Computed values

- orthorhombic Ca8Mg2In (space group Imm2): r2SCAN first-neighbor distance r(Ca–In) 3.25 Å, first-neighbor distance r(Ca–Mg) 3.32 Å
- CsHSO4 (space group P21/c): r2SCAN density-of-states mass of conduction electrons 0.50 m_e, Nc at room temperature 8.8e+18 cm⁻³, CB1–CB2 separation 1.47 eV, effective hole mass 29 m_e, hole density-of-states effective mass 20 m_e, effective density of states in the valence band at room temperature 2.3e+21 cm⁻³
- YScZn2Sn2 (space group P63/mmc): r2SCAN free-carrier plasma frequency 2.30 eV, r.m.s. Fermi speed 5.24 ×10⁵ m/s, ρ·λ 50.0 ×10⁻¹⁶ Ω m², minimum plasma frequency 1.71 eV, maximum plasma frequency 2.54 eV, resistivity scaling figure of merit ρλ for the best axis 41.3 ×10⁻¹⁶ Ω m²
- orthorhombic PdPt2P (space group Cmcm): r2SCAN enthalpy of formation -0.40 eV per atom
- hexagonal Sr3RhIn3Sn2 (space group P-62m): r2SCAN DOS at the Fermi level (SOC included) 0.69 per eV per atom
- Sc3Si (space group Pnma): r2SCAN volume 21.9 Å^3/atom
- trigonal CaZn2F6 (space group P-31m): r2SCAN bulk modulus B0 84 GPa
- orthorhombic Zr4Ni3Cu (space group Pmm2): r2SCAN electric field gradient Vzz at Cu 5.09 ×10²¹ V/m², EFG asymmetry parameter η at the Cu site 0.10, magnitude of e²qQ/h at the Cu site 27.1 MHz, highest pure quadrupole resonance frequency of copper 13.6 MHz
- monoclinic Li2CoO3 (space group C2/m): r²SCAN+U energy offset ΔE to the next same-spin valence band 0.11 eV
- trigonal SrNpVO6 (space group P312): r²SCAN+U width of the fully spin-polarized energy window below the VBM 1.49 eV, conduction band edge splitting ΔEc between spin channels 0.70 eV
- orthorhombic RbNpNbO6 (space group Imma): HSE06 computed energy band gap 3.23 eV
- rhombohedral Rb2Pa(IO3)6 (space group R-3): HSE06 largest unsigned sphere-projected magnetic moment among protactinium sites 0.81 μ_B